DFT results

With PBEsol + Boltzmann transport with a constant mean free path, we obtain for Heusler YAu$_2$In (space group Fm-3m) (r2SCAN lattice parameters and atomic positions) (remark: not checked against measurements) a transverse ordinary magnetoresistance Δρ/ρ$_0$ (three-axis mean, B × mean free path = 100 T·nm) of 1.6 %, a transverse ordinary magnetoresistance Δρ/ρ$_0$ (three-axis mean, B × mean free path = 1000 T·nm) of 47 %, a longitudinal orbital magnetoresistance Δρ/ρ at Bℓ = 100 T nm, averaged over three axes of 1.0 % and a longitudinal orbital magnetoresistance Δρ/ρ at Bℓ = 1000 T nm, averaged over three axes of 17 %. With r2SCAN + Boltzmann transport with a constant mean free path, we obtain for pyrite-type OsO$_2$ (r2SCAN lattice parameters and atomic positions) (remark: not checked against measurements) a transverse ordinary magnetoresistance Δρ/ρ$_0$ (three-axis mean, B × mean free path = 100 T·nm) of 1.3 %, a transverse ordinary magnetoresistance Δρ/ρ$_0$ (three-axis mean, B × mean free path = 1000 T·nm) of 47 %, a longitudinal orbital magnetoresistance Δρ/ρ at Bℓ = 100 T nm, averaged over three axes of 0.99 % and a longitudinal orbital magnetoresistance Δρ/ρ at Bℓ = 1000 T nm, averaged over three axes of 30 %. With LAK + Boltzmann transport with a constant mean free path, we obtain for CrP$_2$ (space group C2/m) (crystal structure from r²SCAN, cell edges b, c, a in order of increasing length) (remark: not checked against measurements) a transverse ordinary magnetoresistance Δρ/ρ$_0$ (three-axis mean, B × mean free path = 100 T·nm) of 0.32 %, a transverse ordinary magnetoresistance Δρ/ρ$_0$ (three-axis mean, B × mean free path = 1000 T·nm) of 22 %, a longitudinal orbital magnetoresistance Δρ/ρ at Bℓ = 100 T nm, averaged over three axes of 0.11 % and a longitudinal orbital magnetoresistance Δρ/ρ at Bℓ = 1000 T nm, averaged over three axes of 5.0 %. Calculations on LaPd2Sb2 (space group P4/nmm) (r2SCAN structure) with HSE06 + Boltzmann transport with a constant mean free path (remark: not checked against measurements) yield a transverse ordinary magnetoresistance Δρ/ρ$_0$ (three-axis mean, B × mean free path = 100 T·nm) of 4.3 %, a transverse ordinary magnetoresistance Δρ/ρ$_0$ (three-axis mean, B × mean free path = 1000 T·nm) of 90 %, a longitudinal orbital magnetoresistance Δρ/ρ at Bℓ = 100 T nm, averaged over three axes of 1.5 % and a longitudinal orbital magnetoresistance Δρ/ρ at Bℓ = 1000 T nm, averaged over three axes of 19 %. Calculations on SrNiSn$_3$ (space group I4mm) (r2SCAN lattice parameters and atomic positions) with LAK + Boltzmann transport with a constant mean free path (remark: not checked against measurements) yield a transverse ordinary magnetoresistance Δρ/ρ$_0$ (three-axis mean, B × mean free path = 100 T·nm) of 2.1 %, a transverse ordinary magnetoresistance Δρ/ρ$_0$ (three-axis mean, B × mean free path = 1000 T·nm) of 45 %, a longitudinal orbital magnetoresistance Δρ/ρ at Bℓ = 100 T nm, averaged over three axes of 1.4 % and a longitudinal orbital magnetoresistance Δρ/ρ at Bℓ = 1000 T nm, averaged over three axes of 21 %. Calculations on NbIrSi (space group Pnma) (r²SCAN meta-GGA geometry, axes labelled c, a, b from longest to shortest) with r2SCAN + Boltzmann transport with a constant mean free path (remark: not checked against measurements) yield a transverse ordinary magnetoresistance Δρ/ρ$_0$ (three-axis mean, B × mean free path = 100 T·nm) of 2.0 %, a transverse ordinary magnetoresistance Δρ/ρ$_0$ (three-axis mean, B × mean free path = 1000 T·nm) of 75 %, a longitudinal orbital magnetoresistance Δρ/ρ at Bℓ = 100 T nm, averaged over three axes of 0.88 % and a longitudinal orbital magnetoresistance Δρ/ρ at Bℓ = 1000 T nm, averaged over three axes of 20 %. With HSE06 + Boltzmann transport with a constant mean free path, we obtain for Au$_2$HfAl (space group Fm-3m) (r2SCAN lattice parameters and atomic positions) (remark: not checked against measurements; the lattice has imaginary phonons at 295 K in one or more functionals) a transverse ordinary magnetoresistance Δρ/ρ$_0$ (three-axis mean, B × mean free path = 100 T·nm) of 0.40 %, a transverse ordinary magnetoresistance Δρ/ρ$_0$ (three-axis mean, B × mean free path = 1000 T·nm) of 7.4 %, a longitudinal orbital magnetoresistance Δρ/ρ at Bℓ = 100 T nm, averaged over three axes of 0.35 % and a longitudinal orbital magnetoresistance Δρ/ρ at Bℓ = 1000 T nm, averaged over three axes of 6.5 %. With PBEsol + Boltzmann transport with a constant mean free path, we obtain for CrB$_4$ (space group Immm) (r2SCAN-relaxed structure, a < b < c) (remark: not checked against measurements; the lattice has imaginary phonons at 295 K in one or more functionals) a transverse ordinary magnetoresistance Δρ/ρ$_0$ (three-axis mean, B × mean free path = 100 T·nm) of 1.9 %, a transverse ordinary magnetoresistance Δρ/ρ$_0$ (three-axis mean, B × mean free path = 1000 T·nm) of 58 %, a longitudinal orbital magnetoresistance Δρ/ρ at Bℓ = 100 T nm, averaged over three axes of 0.93 % and a longitudinal orbital magnetoresistance Δρ/ρ at Bℓ = 1000 T nm, averaged over three axes of 20 %. Calculations on Mg$_3$Pt$_2$Al (space group Fd-3m) (r2SCAN lattice parameters and atomic positions) with HSE06 + Boltzmann transport with a constant mean free path (remark: not checked against measurements) yield a transverse ordinary magnetoresistance Δρ/ρ$_0$ (three-axis mean, B × mean free path = 100 T·nm) of 4.6 %, a transverse ordinary magnetoresistance Δρ/ρ$_0$ (three-axis mean, B × mean free path = 1000 T·nm) of 77 %, a longitudinal orbital magnetoresistance Δρ/ρ at Bℓ = 100 T nm, averaged over three axes of 1.9 % and a longitudinal orbital magnetoresistance Δρ/ρ at Bℓ = 1000 T nm, averaged over three axes of 21 %. With r2SCAN + Boltzmann transport with a constant mean free path, we obtain for Y$_6$Pt$_{13}$Ga$_4$ (space group Im-3m) (r2SCAN lattice parameters and atomic positions) (remark: not checked against measurements) a transverse ordinary magnetoresistance Δρ/ρ$_0$ (three-axis mean, B × mean free path = 100 T·nm) of 3.1 %, a transverse ordinary magnetoresistance Δρ/ρ$_0$ (three-axis mean, B × mean free path = 1000 T·nm) of 63 %, a longitudinal orbital magnetoresistance Δρ/ρ at Bℓ = 100 T nm, averaged over three axes of 1.4 % and a longitudinal orbital magnetoresistance Δρ/ρ at Bℓ = 1000 T nm, averaged over three axes of 24 %. Calculations on Sc$_2$Pt$_3$Si$_2$ (space group Pbam) (geometry optimized at the r²SCAN level, axis convention c < a < b) with PBEsol + Boltzmann transport with a constant mean free path (remark: not checked against measurements) yield a transverse ordinary magnetoresistance Δρ/ρ$_0$ (three-axis mean, B × mean free path = 100 T·nm) of 1.2 %, a transverse ordinary magnetoresistance Δρ/ρ$_0$ (three-axis mean, B × mean free path = 1000 T·nm) of 40 %, a longitudinal orbital magnetoresistance Δρ/ρ at Bℓ = 100 T nm, averaged over three axes of 0.23 % and a longitudinal orbital magnetoresistance Δρ/ρ at Bℓ = 1000 T nm, averaged over three axes of 7.6 %. With LAK + Boltzmann transport with a constant mean free path, we obtain for SrHg$_2$ (space group P6/mmm) (r2SCAN lattice parameters and atomic positions) (remark: not checked against measurements; the lattice has imaginary phonons at 295 K in one or more functionals) a transverse ordinary magnetoresistance Δρ/ρ$_0$ (three-axis mean, B × mean free path = 100 T·nm) of 1.7 %, a transverse ordinary magnetoresistance Δρ/ρ$_0$ (three-axis mean, B × mean free path = 1000 T·nm) of 37 %, a longitudinal orbital magnetoresistance Δρ/ρ at Bℓ = 100 T nm, averaged over three axes of 0.57 % and a longitudinal orbital magnetoresistance Δρ/ρ at Bℓ = 1000 T nm, averaged over three axes of 11 %. With PBEsol + Boltzmann transport with a constant mean free path, we obtain for SrSnP (space group P4/nmm) (r2SCAN lattice parameters and atomic positions) (remark: not checked against measurements; without dispersion, so weakly bound layers or chains may lie too far apart) a transverse ordinary magnetoresistance Δρ/ρ$_0$ (three-axis mean, B × mean free path = 100 T·nm) of 0.56 %, a transverse ordinary magnetoresistance Δρ/ρ$_0$ (three-axis mean, B × mean free path = 1000 T·nm) of 20 %, a longitudinal orbital magnetoresistance Δρ/ρ at Bℓ = 100 T nm, averaged over three axes of 0.13 % and a longitudinal orbital magnetoresistance Δρ/ρ at Bℓ = 1000 T nm, averaged over three axes of 3.6 %. With r2SCAN with spin–orbit coupling + Boltzmann transport with a constant mean free path, we obtain for Ca$_2$Ag$_7$ (space group Cmcm) (r²SCAN meta-GGA geometry, axes labelled c, a, b from longest to shortest) (remark: not checked against measurements) a transverse ordinary magnetoresistance Δρ/ρ$_0$ (three-axis mean, B × mean free path = 100 T·nm) of 7.2 %, a transverse ordinary magnetoresistance Δρ/ρ$_0$ (three-axis mean, B × mean free path = 1000 T·nm) of 120 %, a longitudinal orbital magnetoresistance Δρ/ρ at Bℓ = 100 T nm, averaged over three axes of 2.8 % and a longitudinal orbital magnetoresistance Δρ/ρ at Bℓ = 1000 T nm, averaged over three axes of 33 %. Calculations on rock-salt ScBi (r2SCAN lattice parameters and atomic positions) with HSE06 + Boltzmann transport with a constant mean free path (remark: not checked against measurements; without dispersion, so weakly bound layers or chains may lie too far apart) yield a transverse ordinary magnetoresistance Δρ/ρ$_0$ (three-axis mean, B × mean free path = 100 T·nm) of 1.4 %, a transverse ordinary magnetoresistance Δρ/ρ$_0$ (three-axis mean, B × mean free path = 1000 T·nm) of 83 %, a longitudinal orbital magnetoresistance Δρ/ρ at Bℓ = 100 T nm, averaged over three axes of 0.10 % and a longitudinal orbital magnetoresistance Δρ/ρ at Bℓ = 1000 T nm, averaged over three axes of 1.7 %. With r2SCAN with spin–orbit coupling + Boltzmann transport with a constant mean free path, we obtain for IrGe$_4$ (space group P3$_1$21) (r2SCAN lattice parameters and atomic positions) (remark: not checked against measurements) a transverse ordinary magnetoresistance Δρ/ρ$_0$ (three-axis mean, B × mean free path = 100 T·nm) of 2.4 %, a transverse ordinary magnetoresistance Δρ/ρ$_0$ (three-axis mean, B × mean free path = 1000 T·nm) of 96 %, a longitudinal orbital magnetoresistance Δρ/ρ at Bℓ = 100 T nm, averaged over three axes of 1.3 % and a longitudinal orbital magnetoresistance Δρ/ρ at Bℓ = 1000 T nm, averaged over three axes of 40 %. With PBEsol + Boltzmann transport with a constant mean free path, we obtain for rock-salt AgF (space group Fm-3m) (r2SCAN structure) (remark: not checked against measurements; it has a gap, or nearly one, in some functional, so may be no metal; the lattice has imaginary phonons at 295 K in one or more functionals) a transverse ordinary magnetoresistance Δρ/ρ$_0$ (three-axis mean, B × mean free path = 100 T·nm) of 1.9 %, a transverse ordinary magnetoresistance Δρ/ρ$_0$ (three-axis mean, B × mean free path = 1000 T·nm) of 54 %, a longitudinal orbital magnetoresistance Δρ/ρ at Bℓ = 100 T nm, averaged over three axes of 0.18 % and a longitudinal orbital magnetoresistance Δρ/ρ at Bℓ = 1000 T nm, averaged over three axes of 2.0 %. Calculations on CaCu$_2$Sn$_2$ (space group C2/m) (crystal structure from r²SCAN, cell edges b, c, a in order of increasing length) with LAK + Boltzmann transport with a constant mean free path (remark: not checked against measurements) yield a transverse ordinary magnetoresistance Δρ/ρ$_0$ (three-axis mean, B × mean free path = 100 T·nm) of 1.2 %, a transverse ordinary magnetoresistance Δρ/ρ$_0$ (three-axis mean, B × mean free path = 1000 T·nm) of 33 %, a longitudinal orbital magnetoresistance Δρ/ρ at Bℓ = 100 T nm, averaged over three axes of 0.46 % and a longitudinal orbital magnetoresistance Δρ/ρ at Bℓ = 1000 T nm, averaged over three axes of 14 %. Calculations on alpha-Ta2C (space group P-3m1) (r2SCAN structure) with r2SCAN with spin–orbit coupling + Boltzmann transport with a constant mean free path (remark: not checked against measurements) yield a transverse ordinary magnetoresistance Δρ/ρ$_0$ (three-axis mean, B × mean free path = 100 T·nm) of 1.8 %, a transverse ordinary magnetoresistance Δρ/ρ$_0$ (three-axis mean, B × mean free path = 1000 T·nm) of 91 %, a longitudinal orbital magnetoresistance Δρ/ρ at Bℓ = 100 T nm, averaged over three axes of 1.2 % and a longitudinal orbital magnetoresistance Δρ/ρ at Bℓ = 1000 T nm, averaged over three axes of 46 %. With r2SCAN with spin–orbit coupling + Boltzmann transport with a constant mean free path, we obtain for ScNi$_4$Sn (space group F-43m) (r2SCAN lattice parameters and atomic positions) (remark: not checked against measurements) a transverse ordinary magnetoresistance Δρ/ρ$_0$ (three-axis mean, B × mean free path = 100 T·nm) of 2.0 %, a transverse ordinary magnetoresistance Δρ/ρ$_0$ (three-axis mean, B × mean free path = 1000 T·nm) of 42 %, a longitudinal orbital magnetoresistance Δρ/ρ at Bℓ = 100 T nm, averaged over three axes of 1.1 % and a longitudinal orbital magnetoresistance Δρ/ρ at Bℓ = 1000 T nm, averaged over three axes of 19 %. Calculations on Heusler Cu$_2$ZrAl (r2SCAN lattice parameters and atomic positions) with LAK + Boltzmann transport with a constant mean free path (remark: not checked against measurements) yield a transverse ordinary magnetoresistance Δρ/ρ$_0$ (three-axis mean, B × mean free path = 100 T·nm) of 0.18 %, a transverse ordinary magnetoresistance Δρ/ρ$_0$ (three-axis mean, B × mean free path = 1000 T·nm) of 11 %, a longitudinal orbital magnetoresistance Δρ/ρ at Bℓ = 100 T nm, averaged over three axes of 0.26 % and a longitudinal orbital magnetoresistance Δρ/ρ at Bℓ = 1000 T nm, averaged over three axes of 14 %. Calculations on HfCuGe$_2$ (space group P4/nmm) (r2SCAN lattice parameters and atomic positions) with LAK + Boltzmann transport with a constant mean free path (remark: not checked against measurements) yield a transverse ordinary magnetoresistance Δρ/ρ$_0$ (three-axis mean, B × mean free path = 100 T·nm) of 2.0 %, a transverse ordinary magnetoresistance Δρ/ρ$_0$ (three-axis mean, B × mean free path = 1000 T·nm) of 57 %, a longitudinal orbital magnetoresistance Δρ/ρ at Bℓ = 100 T nm, averaged over three axes of 1.3 % and a longitudinal orbital magnetoresistance Δρ/ρ at Bℓ = 1000 T nm, averaged over three axes of 30 %. With PBEsol + Boltzmann transport with a constant mean free path, we obtain for Pt$_3$In$_7$ (space group Im-3m) (r2SCAN lattice parameters and atomic positions) (remark: not checked against measurements) a transverse ordinary magnetoresistance Δρ/ρ$_0$ (three-axis mean, B × mean free path = 100 T·nm) of 4.3 %, a transverse ordinary magnetoresistance Δρ/ρ$_0$ (three-axis mean, B × mean free path = 1000 T·nm) of 70 %, a longitudinal orbital magnetoresistance Δρ/ρ at Bℓ = 100 T nm, averaged over three axes of 2.8 % and a longitudinal orbital magnetoresistance Δρ/ρ at Bℓ = 1000 T nm, averaged over three axes of 38 %. Calculations on LaTe$_2$ (space group Pma2) (r²SCAN meta-GGA geometry, axes labelled c, a, b from longest to shortest) with r2SCAN + Boltzmann transport with a constant mean free path (remark: not checked against measurements; without dispersion, so weakly bound layers or chains may lie too far apart; its Fermi surface is small, so slight doping could change this greatly) yield a transverse ordinary magnetoresistance Δρ/ρ$_0$ (three-axis mean, B × mean free path = 100 T·nm) of 8.0 %, a transverse ordinary magnetoresistance Δρ/ρ$_0$ (three-axis mean, B × mean free path = 1000 T·nm) of 200 %, a longitudinal orbital magnetoresistance Δρ/ρ at Bℓ = 100 T nm, averaged over three axes of 0.27 % and a longitudinal orbital magnetoresistance Δρ/ρ at Bℓ = 1000 T nm, averaged over three axes of 2.7 %.